First-principles data

intermetallic ScNbCo$_{2}$ (P4/mmm) by DFT-r2SCAN -> plasma frequency 3.53 eV, RMS Fermi velocity 3.78 ×10⁵ m/s, bulk resistivity × electron mean free path 16.5 ×10⁻¹⁶ Ω m², minimum plasma frequency 2.69 eV, Drude plasma energy (maximum over directions) 3.88 eV, best-axis ρλ 13.8 ×10⁻¹⁶ Ω m²
intermetallic VNi$_{4}$Pd$_{3}$ (I4/mmm) by DFT-r2SCAN -> plasma frequency 3.54 eV, RMS Fermi velocity 2.69 ×10⁵ m/s, bulk resistivity × electron mean free path 13.1 ×10⁻¹⁶ Ω m², minimum plasma frequency 3.11 eV, Drude plasma energy (maximum over directions) 3.74 eV, best-axis ρλ 12.2 ×10⁻¹⁶ Ω m²
GdRh$_{3}$B$_{2}$ (gadolinium rhodium boride) (P6/mmm) by DFT-r2SCAN -> plasma frequency 4.84 eV, RMS Fermi velocity 4.85 ×10⁵ m/s, bulk resistivity × electron mean free path 11.0 ×10⁻¹⁶ Ω m², minimum plasma frequency 3.06 eV, Drude plasma energy (maximum over directions) 7.18 eV, best-axis ρλ 5.21 ×10⁻¹⁶ Ω m²
Sc2ZrRu3 (P-3m1) by DFT-r2SCAN -> plasma frequency 5.58 eV, RMS Fermi velocity 6.22 ×10⁵ m/s, bulk resistivity × electron mean free path 10.5 ×10⁻¹⁶ Ω m², minimum plasma frequency 5.50 eV, Drude plasma energy (maximum over directions) 5.73 eV, best-axis ρλ 10.5 ×10⁻¹⁶ Ω m²
La2PdGa3Ge4 (P-4m2) by DFT-r2SCAN -> plasma frequency 4.76 eV, RMS Fermi velocity 8.05 ×10⁵ m/s, bulk resistivity × electron mean free path 19.8 ×10⁻¹⁶ Ω m², minimum plasma frequency 1.72 eV, Drude plasma energy (maximum over directions) 5.70 eV, best-axis ρλ 14.3 ×10⁻¹⁶ Ω m²
intermetallic La$_{3}$MgNi$_{8}$ (R3m) by DFT-r2SCAN -> plasma frequency 2.01 eV, RMS Fermi velocity 2.15 ×10⁵ m/s, bulk resistivity × electron mean free path 28.1 ×10⁻¹⁶ Ω m², minimum plasma frequency 1.44 eV, Drude plasma energy (maximum over directions) 2.24 eV, best-axis ρλ 22.6 ×10⁻¹⁶ Ω m²
intermetallic CrRh$_{2}$Zn (P4/mmm) by DFT-r2SCAN -> plasma frequency 3.14 eV, RMS Fermi velocity 3.02 ×10⁵ m/s, bulk resistivity × electron mean free path 17.7 ×10⁻¹⁶ Ω m², minimum plasma frequency 1.96 eV, Drude plasma energy (maximum over directions) 3.59 eV, best-axis ρλ 13.6 ×10⁻¹⁶ Ω m²
HfPt2Zn (Fm-3m) by DFT-r2SCAN -> plasma frequency 6.66 eV, RMS Fermi velocity 8.03 ×10⁵ m/s, bulk resistivity × electron mean free path 9.12 ×10⁻¹⁶ Ω m²
intermetallic Fe$_{7}$Ga$_{3}$ (C2/m) by DFT-r2SCAN -> plasma frequency 4.53 eV, RMS Fermi velocity 4.84 ×10⁵ m/s, bulk resistivity × electron mean free path 14.2 ×10⁻¹⁶ Ω m², minimum plasma frequency 4.28 eV, Drude plasma energy (maximum over directions) 4.84 eV, best-axis ρλ 13.3 ×10⁻¹⁶ Ω m²
TiAgAu2 (P4/mmm) by DFT-r2SCAN -> plasma frequency 5.68 eV, RMS Fermi velocity 6.27 ×10⁵ m/s, bulk resistivity × electron mean free path 10.4 ×10⁻¹⁶ Ω m², minimum plasma frequency 5.22 eV, Drude plasma energy (maximum over directions) 5.90 eV, best-axis ρλ 9.53 ×10⁻¹⁶ Ω m²
La6GeSb2Te3 (C2/m) by r²SCAN+rVV10 -> plasma frequency 3.25 eV, RMS Fermi velocity 6.21 ×10⁵ m/s, bulk resistivity × electron mean free path 29.5 ×10⁻¹⁶ Ω m², minimum plasma frequency 3.17 eV, Drude plasma energy (maximum over directions) 3.37 eV, best-axis ρλ 27.7 ×10⁻¹⁶ Ω m²
Ba2Pd3Au (R-3m) by DFT-r2SCAN -> plasma frequency 3.51 eV, RMS Fermi velocity 4.17 ×10⁵ m/s, bulk resistivity × electron mean free path 18.4 ×10⁻¹⁶ Ω m², minimum plasma frequency 3.22 eV, Drude plasma energy (maximum over directions) 4.04 eV, best-axis ρλ 15.6 ×10⁻¹⁶ Ω m²